GaSiO3 (P-31m), +0.75% shear strain between [1-100] and [0001]; G0W0+BSE; refractive index at 589 nm with excitons 1.825
KNaSrCaI6 (R3); HSE06+BSE; refractive index at 589 nm with excitons 2.066
ilmenite-type MgGeO3 (R-3), +1% uniaxial strain along [0001]; HSE06+BSE; refractive index at 589 nm with excitons 1.924; vs expt.: unstrained MgGeO3 (phase not stated): refractive index = 1.759 (at 589 nm, greatest principal value)
β-TeO3; HSE06+BSE; refractive index at 589 nm with excitons 2.205
double perovskite Ba2YSbO6 (Fm-3m); HSE06+BSE; refractive index at 589 nm with excitons 2.077
Ga2AlB2N5 (R3m), at 6 GPa; HSE06+BSE; refractive index at 589 nm with excitons 2.295
NaAlSe2 (sodium aluminum selenide) (I-42d), +1.6% uniaxial strain along [110]; HSE06+BSE; refractive index at 589 nm with excitons 2.451
In2HfSiO7 (Cm); G0W0+BSE; refractive index at 589 nm with excitons 1.920
high-pressure clinoenstatite (MgSiO3) (C2/c), +1.8% shear strain between [001] and [010]; HSE06+BSE; refractive index at 589 nm with excitons 1.719; vs expt.: unstrained MgSiO3 (amorphous): refractive index = 1.5802 (at 589 nm, glass)
Y2ZnSnO6 (yttrium zinc tin oxide) (C2/m); HSE06+BSE; refractive index at 589 nm with excitons 2.057
Li2MgBr4 (lithium magnesium bromide) (Cmmm), +0.8% uniaxial strain along [010]; HSE06+BSE; refractive index at 589 nm with excitons 2.025
InAlO3 (indium aluminum oxide) (R3c), -3% biaxial strain in the (10-10) plane; G0W0+BSE; refractive index at 589 nm with excitons 1.942
lithium niobate-type ZnGeO3, at 1.5 GPa; HSE06+BSE; refractive index at 589 nm with excitons 2.043
rhombohedral perovskite LaGaO3, at 1.5 GPa; HSE06+BSE; refractive index at 589 nm with excitons 2.174
BaMgSn2O6 (R3); HSE06+BSE; refractive index at 589 nm with excitons 2.040
CaAt2 (P-3m1), +3% biaxial strain in the (0001) plane; HSE06+BSE; refractive index at 589 nm with excitons 2.345